Computed values

## α-cristobalite SiO2(101) with 4.9 single Si-OH groups per nm², reaction O-MoCl2(OH)2* + H2O → O-MoCl(OH)3* + HCl (co-reactant's ligand exchange; following O-H* + MoCl5 → O-MoCl4* + HCl and then O-MoCl4* + H2O → O-MoCl3(OH)* + HCl and then O-MoCl3(OH)* + H2O → O-MoCl2(OH)2* + HCl; the grafted Mo is bonded to one O of the surface), cell cross-section 1.63 nm² parallel to the surface
rev-vdW-DF2//r2SCAN+rVV10 results
remark: not checked against measurements
adsorption energy before reaction (negative if bound): -0.73 eV
reaction energy at the most stable site found, from separated reactants to separated products: 0.07 eV

## AlN, ruthenium at the aluminum position, lowest-energy configuration for each charge state
HSE06 hybrid DFT results
remark: not checked against measurements
lowest eigenvalue of the elastic dipole tensor in charge state 0 (positive for lattice expansion): 0.3 eV
intermediate eigenvalue of the elastic dipole tensor in charge state 0 (positive for lattice expansion): 6.1 eV
largest principal value of the elastic dipole tensor in charge state 0 (positive for lattice expansion): 11.8 eV

## initially bare diamond(100), with symmetric dimers (2×1), after adsorbing 4.0 H per nm², reaction 1/2 H2(g) → H(surface), 1.01 nm² cell
r2SCAN+rVV10 results
remark: this method missed its lab check on metals; r2SCAN+rVV10's magnetism here may be an artefact
coverage-averaged reaction energy, 0 → this coverage: -2.08 eV
mean reaction energy between 2.0 nm⁻² and this coverage: -2.07 eV

## single gas-phase pair of neutral Ta and Au atoms, lowest electronic state found, unrestricted calculation
scalar-relativistic ωB97M-V results
remark: unlike r2SCAN's
number of unpaired electrons (nα − nβ) at r = 0.6 Å: 0.00
number of unpaired electrons (nα − nβ) at r = 1.6 Å: 2
number of unpaired electrons (nα − nβ) at r = 1.8 Å: 2
number of unpaired electrons (nα − nβ) at r = 2 Å: 2
number of unpaired electrons (nα − nβ) at r = 2.2 Å: 2

## 2×1 reconstruction of the clean Si(001) surface, reaction H2O(g) → OH* + H* (dissociative adsorption) at neighbouring atoms of two dimers in one row (bare Si and bare Si), cell cross-section 2.36 nm² parallel to the surface
RPBE//r2SCAN+rVV10 results
remark: not checked against measurements
adsorption energy before reaction (negative if bound): -0.45 eV

## Mo (space group Im-3m), freestanding (111) thin film (t = 2.28 nm), thickness of 25 atomic planes
RPBE on rescaled r2SCAN geometries results
remark: this method missed its lab check on elements' work functions
Φ: 3.86 eV

## scission of surface-bound SiH2CH3 into surface-bound CH3 and SiH2 on the Ni/Si termination of NiSi(111)
rev-vdW-DF2 results
remark: not checked against measurements
energy of reaction with all species adsorbed separately: -0.44 eV

## gaseous SiMe(SH), name: methyl(sulfanyl)silicon
ωB97M-V//ωB97X-D3(BJ) results
remark: not checked against measurements
vertical ionization energy: 8.64 eV
adiabatic ionization potential: 8.23 eV
EA (vertical): 0.21 eV
EA_ad: 0.45 eV
VDE of the anion: 0.55 eV